First-principles data

Formula; Space group; Method; Remark; Result
tetragonal Ag2SrY; P4/mmm, tetragonal; r²SCAN; -; "free-carrier plasma frequency 4.71 eV; rms Fermi velocity ⟨v_F²⟩^(1/2) 5.07 ×10⁵ m/s; product of resistivity and mean free path 12.1 ×10⁻¹⁶ Ω m²; minimum plasma energy ħω_p 4.33 eV; largest principal value of ωp 4.89 eV; electrical resistivity times electron mean free path (ρ·λ) for transport along the best axis 11.4 ×10⁻¹⁶ Ω m²"
YCo2Ga3; Cmcm; r²SCAN; -; "Ga 4p orbital occupancy per atom 2.3; centroid of the occupied Ga 4p PDOS (EF = 0) -3.55 eV"
Sr2Ir3Sn; R-3m; r²SCAN; -; "ε1 at 633 nm -13; ε″(633 nm) 18"
tetragonal AgPd9Zn2; P4/mmm, tetragonal; r²SCAN; metallic, and in good metals electrons carry most of the heat; "K/μ 4.14; vl 4.44 km/s; sound velocity vT (shear mode) 1.90 km/s; vm 2.14 km/s; TD 260 K; κ_min 0.76 W/(m K)"
orthorhombic AgAuBaZn2; Imm2, orthorhombic; r²SCAN; -; "spectral position of the reflectivity minimum 540 nm; dip reflectivity R_dip 61 %"
monoclinic C8H4Br2O2; C2/c, monoclinic; r²SCAN+rVV10; -; incompressibility 13 GPa
orthorhombic AgCu6Ga6; Immm, orthorhombic; r²SCAN; -; "CIE 1976 lightness 88; CIE a* 1; CIELAB yellow-blue coordinate b* 1; chroma in the CIE L*a*b* colour space 1"
Ba5Pd2Au; I4/mcm; r²SCAN; -; mean atomic volume 36.2 Å³/atom
triclinic C10H12O3N2; P1, triclinic; r²SCAN+rVV10 shifted to the HSE06 gap; -; "long-wavelength index of refraction 1.60; high-frequency dielectric constant ε∞ 2.55; refractive index at a wavelength of 589 nm 1.61; double refraction at long wavelengths 0.140; birefringence at a wavelength of 589 nm 0.149; Abbe no. 48"
trigonal AcGeHZn; P3m1, trigonal; r²SCAN; -; mean atomic volume 19.1 Å³/atom
cubic MnTa; Pm-3m, cubic; r²SCAN; -; "elastic shear modulus 129 GPa; Young's modulus E 332 GPa; Poisson's ratio ν 0.28; ρ_calc 13.9 g/cc; hydrostatic bulk modulus 254 GPa; universal elastic anisotropy index 0.49"
C14H20CoCuN4O12; P-1; HSE; -; theoretical Eg^dir 2.52 eV